[PBEsol] Mn₂Cr₃GaS₈ in #166, Cu_Mn, site fraction 1/4 (remark: doubtful: the moment doesn't fit the electron count, so bands are partly filled on this k-mesh): calculated energy separation between the highest filled and lowest empty states = 0.000 eV
[mBJ] SnGe₃S₄Se₄ in #16: hole conductivity effective mass (directional harmonic mean) = 2.740 m_0
[HSE06] CaSc₄Pd₅, (110)-oriented film, thickness t ≈ 9 Å (ordered-cell indices): calculated electronic band gap = 0.00 eV
[rVV10] YCuMnTe₃ in #63, Ga_Mn, site fraction 1/6: substitution energy = -0.84 eV
[LDA] Mo₂Te₂SeS, two-dimensional crystal (remark: doubtful): ionization energy = 5.41 eV
[r²SCAN] CaPd12Sn3 in P4/mmm, Sb substituting for Sn (site 2 of 2), 1 in 6: density of electronic states g(E) within roughly 0.4 eV on either side of the Fermi level = 0.426 states/eV per atom
[r²SCAN] Ti₄Ru₅Ga in #123, (110) surface plane, 6.5-Å-thick slab: surface energy γ = 2.69 J/m^2
[HISS] ScVCr₂O₆ in #146, Hᵢ×, cell size N_atoms = 40: calculated energy separation between the highest filled and lowest empty states = 1.124 eV, cell spin magnetic moment = 15 μ_B, highest spin moment of any atom = 2.596 μ_B
[vdW-DF-cx] InGaP₂ in #156, (112̄0) surface plane, 4.0-Å-thick slab: ionization energy = 5.50 eV
[r²SCAN] In5Al3As4Sb4 in R3m, Ge substituting for Sb (site 4 of 4), 1 in 12: cell length a = 4.343 angstrom, c lattice constant = 85.87 angstrom, average of the 4 shortest interatomic distances from the doping site = 2.510 angstrom, change in average atomic volume = -1.224 %
[BLYP] SrMnIrP₂ in #119: density of electronic states g(E) within roughly 0.2 eV on either side of the Fermi level = 0.524 states/eV per atom
[HSE06] sodium hydrogen fluoride in #58, (001) surface plane, 10.3-Å-thick slab: distance between the top and bottom atomic planes of the slab = 8.679 angstrom, minimum atomic pair distance r_min = 1.132 angstrom
[PET-OMAD-S (machine-learned potential)] Ca₅Au₄Ge in #123: lowest optical phonon frequency at Γ (imaginary shown as negative) = 33.40 cm⁻¹
[r²SCAN] Mg₄Pd₂GaAl in #187, Au_Pd (next to 3 Al and 8 Mg), site fraction 1/8 (remark: doubtful): substitution energy = 0.28 eV
[rMS-RPBEl] TiRhPdGa in #119, In_Ga, site fraction 1/8: density of electronic states g(E) within roughly 0.4 eV on either side of the Fermi level = 0.484 states/eV per atom
[HSE06] InAl3As2Sb2 in R3m, neutral Sb vacancy (site 2 of 2), 32-atom cell, from the pure elements (remark: doubtful: it includes the strain energy of another functional's geometry): E_form = 3.90 eV
[PET-OMAD-S (machine-learned potential)] In₈TeSeS₂ in #8: vt (polycrystal) = 1.579 km/s, Debye temperature (elastic) = 177.9 K
[PBEsol] Ta₈V in #139: lowest optical phonon frequency at Γ (imaginary shown as negative) = 78.28 cm⁻¹
[r²SCAN-L] Na2H4BO4Cl in P4/nmm, Te substituting for Cl, 1 in 4: cell spin magnetic moment = 1 μ_B, highest spin moment of any atom = 0.405 μ_B
[MS-PBEl] SrCaPdGa in #5: density of electronic states g(E) within roughly 0.4 eV on either side of the Fermi level = 0.604 states/eV per atom
[PBEsol] magnesium tin nitride, (100)-oriented film, t_film ≈ 9 Å, surface ∥ parent {10-10}_hex, Pb replacing the outermost Sn: CBM depth below vacuum = 4.66 eV
[HSE06+D3(BJ)] HfTa₂SnSe₈ in #10, Taᵢ×, cell size N_atoms = 36: density of electronic states g(E) within roughly 0.4 eV on either side of the Fermi level = 0.203 states/eV per atom
[PBEsol] MnGaGe in #129, Fe_Mn, site fraction 1/8: substitution energy = -0.06 eV
[r²SCAN] Cu3AsS4 in Pmn21, Fe substituting for Cu (site 1 of 2), 1 in 12: cell length a = 7.405 angstrom, unit cell dimension b = 6.428 angstrom, c lattice constant = 6.149 angstrom, average of the 4 shortest interatomic distances from the doping site = 2.274 angstrom, change in average atomic volume = 1.093 %